Calculated properties

DD-RSH-CAM predicts that Oᵢ in Bi₁₀O₁₂(SeO₄)₃ (C2) has a (+1/0) level relative to the valence band maximum of 1.72 eV, a (+1/0) level's depth below the conduction band minimum of 3.10 eV, a (0/-2) level relative to the valence band maximum of 2.30 eV and a (0/-2) level's depth below the conduction band minimum of 2.52 eV.